rev-vdW-DF2 gives an ordered monolayer of the sulfonic acid C18H38O3S (R-SO3H → RSO3* + ½ H2, R = octadecyl) on clean Ag(111) single-crystal surface (4.63 molecules per nm², 1 per cell) (remark: this kind of calculation missed its lab check) a z<sub>max</sub>(molecules) − z<sub>max</sub>(uncoated surface), excluding H atoms of 21.3 Å.